compound & functional & nearest-neighbor distance from adsorbate Ru to surface Ru [Å] & maximum Ru-C bond length within the adsorbate [Å] & intra-adsorbate C–H bond length [Å] & C–C bond distance in the adsorbate [Å] \\
\hline
Ru(CH2CHCH2) on Ru(0001) & rev-vdW-DF2 & 2.33 & 2.21 & 1.09 & 1.42 \\